Ca₃Cu₂ (space group P4/mbm), Zn_Cu, 1 of 12 replaced | r²SCAN+SOC (remark: doubtful: it includes the strain energy of another functional's geometry) | energy of substitution -0.36 eV
Ba₃In₂O₅Se (space group P4/mmm), Bi_Se, 1 of 4 replaced | DFT (LDA) (remark: doubtful: it includes the strain energy of another functional's geometry) | energy of substitution 2.86 eV
ordered Sr₀.₇₅Ca₀.₂₅O (space group Pm3̄m), S_O (next to 6 Sr), 1 of 16 replaced | DFT-HSE06 (remark: doubtful: it includes the strain energy of another functional's geometry) | energy of substitution 2.79 eV
Pt₃In₂ (space group P6₃/mmc), Ag_Pt, 1 of 24 replaced | DFT-r2SCAN | energy of substitution 0.85 eV
ordered In₀.₁₂₅Ga₀.₈₇₅P (space group R3m), S_P (site 3 of 8), 1 of 24 replaced | DFT-HSE06 | energy of substitution 0.93 eV
ZrTeS4 (space group Pmn21), P substituting for S (site 1 of 4), 1 in 16 | PET-OMat-S+D3(BJ) (machine-learned potential) | energy of substitution 2.15 eV
BeSe (space group P3̄m1), As_Se, 1 of 18 replaced | DFT (LDA) (remark: doubtful: it includes the strain energy of another functional's geometry) | energy of substitution 2.46 eV
6R-TaS2 (space group R3m), Na substituting for Ta (site 2 of 2), 1 in 8 | r²SCAN+rVV10 | energy of substitution 3.69 eV
SiN₂ (space group Pa3̄), Ru_Si, 1 of 16 replaced | DFT-r2SCAN | energy of substitution 5.33 eV
TaCo₄Ag (space group F4̄3m), Cu_Ag, 1 of 4 replaced | DFT-HSE06 (remark: doubtful: it includes the strain energy of another functional's geometry) | energy of substitution -0.51 eV
TlSe-type In₀.₅Ga₀.₅Te, Sn_Te, 1 of 16 replaced | DFT-r2SCAN | energy of substitution 1.71 eV
L12 VCo₃, Re_V, 1 of 8 replaced | DFT-HSE06 | energy of substitution 1.46 eV
ScRh2Ni (space group P4/mmm), Ir substituting for Rh, 1 in 16 | DFT-r2SCAN | energy of substitution -0.03 eV
LiAlP₂S₆, Te_P in a sheet, 1 of 8 replaced | SevenNet-l3i5+D3(BJ) (machine-learned potential) | energy of substitution 2.28 eV
InGaBAs3 (space group Imm2), Al substituting for In, 1 in 5 | DFT-PBEsol | energy of substitution -0.76 eV
W₄Ag (space group I4/m), Mg_Ag, 1 of 5 replaced | SCAN (remark: doubtful: it includes the strain energy of another functional's geometry) | energy of substitution -1.12 eV